{"formula": "P for Si in plane 3 (site 1, with 3 Ge and 1 Si as neighbours) at a contact of amorphous Ti0.33(Si,Ge)0.67 on Si0.5Ge0.5, sample 4", "xc": "r²SCAN (VASP, relaxed)", "segregation energy relative to the bulk [eV]": -0.475, "electron SBH shift [eV]": -0.403, "ΔV (doped − undoped) [Å^3]": -0.580}
{"formula": "Mo Σ9(114) GB + S_i (site 1, 2× cell)", "xc": "LDA (CP2K, on a learned potential's structure)", "grain boundary specific resistivity [fΩ m²]": 0.9728}
{"formula": "chemisorbed oxygen on Be(0001)", "xc": "PET-MAD (a learned potential)", "O adatom adsorption energy (1/4 ML) [eV]": -4.51, "differential Ead of O (θ from 1/4 to 1/2 ML) [eV]": -4.53, "energy of adsorption of additional oxygen from 1/2 up to 1 monolayer coverage [eV]": -3.05, "perpendicular O vibrational frequency at 1/4 ML [cm-1]": 477}
{"formula": "oxygen on W(110), after 4 L of O2 at 200 K", "xc": "PET-MAD (a learned potential)", "E_ads of the last O atoms [eV]": -4.42, "average O adsorption energy [eV]": -4.77}
{"formula": "Ir Σ11(113) grain boundary with B substituted at the tight site", "xc": "PET-MAD (a learned potential)", "grain boundary segregation energy per defect [eV]": -0.866, "GB excess volume [angstrom]": 0.648}
{"formula": "P hopping along O-Si⁴⁺-O at a Si(110)/SiO2 interface, model C (around 5: Si-O-Si 129° and 154°)", "xc": "PET-MAD (a learned potential)", "E_form vs. the atom in crystalline Si [eV]": 4.07, "reaction energy ΔE for the diffusion step [eV]": -0.390}
{"formula": "selenium incorporated interstitially in an amorphous Ti0.50(Si,Ge)0.50 film contacting Si0.5Ge0.5 (site 1 of sample 21, with 2 titanium, 3 germanium and 2 silicon neighbors)", "xc": "r²SCAN (VASP, relaxed)", "segregation energy relative to the bulk [eV]": -2.41, "electron SBH shift [eV]": 0.130, "ΔV (doped − undoped) [Å^3]": 8.54}
{"formula": "a-Ti0.50Si0.50/Si contact sample #7 with Si-site Se in the film (site #8, neighbors 8 × Ti, 1 × Si)", "xc": "PET-MAD (a learned potential, unrelaxed)", "segregation energy relative to the bulk [eV]": -1.54}
{"formula": "oxygen adsorbed on a single atomic layer of nickel on copper (111) subjected to +7.5% strain", "xc": "BEEF-vdW (Quantum ESPRESSO)", "O adatom adsorption energy (1/4 ML) [eV]": -2.83, "ΔWF at 1/4 ML coverage [eV]": 0.32}
{"formula": "O on Fe(110) under +7% strain", "xc": "r²SCAN (VASP)", "O adatom adsorption energy (1/4 ML) [eV]": -3.67, "differential Ead of O (θ from 1/4 to 1/2 ML) [eV]": -2.72, "energy of adsorption of additional oxygen from 1/2 up to 1 monolayer coverage [eV]": -1.68, "perpendicular O vibrational frequency at 1/4 ML [cm-1]": 461}
{"formula": "a Σ9(221) grain boundary in Cu with S for its tight atom", "xc": "r²SCAN (VASP, on a learned potential's structure, coarse mesh)", "grain boundary segregation energy per defect [eV]": -0.433}
{"formula": "Sb in a void of the film (site 2, with 2 Ti and 7 Si as neighbours) at a contact of amorphous Ti0.50Si0.50 on Si, sample 10", "xc": "r²SCAN (VASP, relaxed, spin orbit: False)", "segregation energy relative to the bulk [eV]": -0.289, "electron SBH shift [eV]": -0.0498, "ΔV (doped − undoped) [Å^3]": 17.7}
{"formula": "O/Rh(111) after exposure to 30 L of O2 at 300 K", "xc": "the mean of r²SCAN and BEEF-vdW", "E_ads of the last O atoms [eV]": -1.39, "average O adsorption energy [eV]": -1.84}
{"formula": "Ir Σ9(221) grain boundary", "xc": "r²SCAN (our DFT code, on a learned potential's structure)", "grain boundary specific resistivity [fΩ m²]": 0.6417}
{"formula": "Si³⁺–O–Si⁴⁺ pathway for Si migration in model A of the Si(110)–SiO2 interface (across 1, θ(Si–O–Si) = 125°, strain ε = -0.1%)", "xc": "HSE06 (VASP, on a learned potential's structure)", "E_form vs. the atom in crystalline Si [eV]": 3.26, "reaction energy ΔE for the diffusion step [eV]": 0.203, "migration energy [eV]": 0.293}
{"formula": "oxygen chemisorbed on a one-atom-thick rhenium overlayer on palladium on the (111) face of platinum", "xc": "PET-MAD (a learned potential)", "O adatom adsorption energy (1/4 ML) [eV]": -4.81, "differential Ead of O (θ from 1/4 to 1/2 ML) [eV]": -4.53, "energy of adsorption of additional oxygen from 1/2 up to 1 monolayer coverage [eV]": -3.89, "perpendicular O vibrational frequency at 1/4 ML [cm-1]": 492}
{"formula": "oxygen on a monolayer of Al on V(110)", "xc": "HSE06 (our DFT code)", "O adatom adsorption energy (1/4 ML) [eV]": -4.23, "differential Ead of O (θ from 1/4 to 1/2 ML) [eV]": -4.14, "energy of adsorption of additional oxygen from 1/2 up to 1 monolayer coverage [eV]": -4.58, "ΔWF at 1/4 ML coverage [eV]": 0.27}
{"formula": "oxidative addition of the H3Si–GeH3 bond to B(OH)", "xc": "CCSD(T) at the basis limit", "insertion TS energy relative to isolated reactants [kJ/mol]": 65.11, "ΔEr [kJ/mol]": -166.75, "singlet-triplet energy gap ΔEST of the attacker [kJ/mol]": 299.75}
{"formula": "B making the Si(0)-Si(+3)-O diffusion jump at the (110)-oriented Si/SiO2 boundary subjected to +1.0% strain (structural model A, entry no. 1: 2.33 Å Si-Si bond, 125° Si-O-Si angle)", "xc": "PET-MAD (a learned potential)", "reaction energy ΔE for the diffusion step [eV]": -0.567, "migration energy [eV]": 1.57}
{"formula": "N hopping along NH(for O)-Al(for Si⁴⁺)-O at a Si(110)/SiO2 interface, model A (around 29: Si-O-Si 143° and 157°) at -1.2% strain", "xc": "PET-MAD (a learned potential)", "E_form vs. the atom in crystalline Si [eV]": 1.45, "reaction energy ΔE for the diffusion step [eV]": 2.40}
{"formula": "substitutional antimony impurity at the a-Ti0.50(Si,Ge)0.50-on-Si0.5Ge0.5 contact (sample 7, atomic plane 3, Si site 1, first shell of 3 Ge and 1 Si)", "xc": "PET-MAD (a learned potential, unrelaxed)", "segregation energy relative to the bulk [eV]": -0.099}
{"formula": "Ru (20-23) GB with S (site 1) and O (site 2) interstitials and O substituting for Ru at the tight site", "xc": "r2SCAN", "grain boundary segregation energy per defect [eV]": -1.88, "grain boundary energy [J/m²]": -1.24, "GB excess volume [angstrom]": 1.04}
{"formula": "O-covered Re–Cu–Re(0001) surface", "xc": "HSE06 (our DFT code)", "O adatom adsorption energy (1/4 ML) [eV]": -3.87, "differential Ead of O (θ from 1/4 to 1/2 ML) [eV]": -3.71, "energy of adsorption of additional oxygen from 1/2 up to 1 monolayer coverage [eV]": -3.20, "ΔWF at 1/4 ML coverage [eV]": -0.26}
{"formula": "B-for-Si substitution at plane 3, site 1 (4-fold coordinated by Si) in a-Ti0.50Si0.50-on-Si contact sample 23", "xc": "r²SCAN (VASP, relaxed)", "segregation energy relative to the bulk [eV]": -0.519, "electron SBH shift [eV]": 0.402, "ΔV (doped − undoped) [Å^3]": -10.5}